Formula  Case  Functional  Remark  Thermochemical threshold Eth(0 K) [eV]
electron-impact fragmentation of Si(NCO)4 gas into the positive ion Si(NCO)3⁺ and the negative ion NCO⁻  -  CCSD(T)//ωB97X-D3(BJ)  not checked against measurements  9.04
gas-phase ion-pair formation e⁻ + NbCl4(SMe) → NbCl3(SMe)⁺ + Cl⁻ + e⁻  -  CCSD(T)//ωB97X-D3(BJ)  not checked against measurements; some of this molecule's thresholds have a large triples correction  6.89
gas-phase dissociative ionization e⁻ + MnCp(C2H4)(CO)2 → Mn(C2H4)(CO)2 + Cp⁺ + 2 e⁻  -  B2GP-PLYP-D3(BJ)//ωB97X-D3(BJ)  not checked against measurements; the double hybrid and the other functionals disagree; spin-contaminated  13.34
gas-phase dissociative electron attachment e⁻ + Ga(NH2)(NHtBu)2 → Ga(NHtBu)2 + NH2⁻  -  B2GP-PLYP-D3(BJ)//ωB97X-D3(BJ)  not checked against measurements  3.11
the gas-phase dissociative electron attachment e⁻ + As(iPr)3 → As(iPr)2 + iPr⁻  -  ωB97M-V//ωB97X-D3(BJ)  not checked against measurements  2.73
gas-phase dissociative ionization e⁻ + Se(NH2)(OtBu) → Se(OtBu)⁺ + NH2 + 2 e⁻  -  CCSD(T)//ωB97X-D3(BJ)  not checked against measurements  10.81
the gas-phase dissociative electron attachment e⁻ + Fe(CO)4(NMe3) → Fe(CO)4⁻ + NMe3  -  r2SCAN-D4//ωB97X-D3(BJ)  not checked against measurements; the double hybrid and the other functionals disagree  -1.30
gas-phase dissociative electron attachment e⁻ + MnCp(CO)2(CNMe) → Mn(CO)2(CNMe)⁻ + Cp  CNMe: methyl isocyanide  B2GP-PLYP-D3(BJ)//ωB97X-D3(BJ)  not checked against measurements; the double hybrid and the other functionals disagree  5.53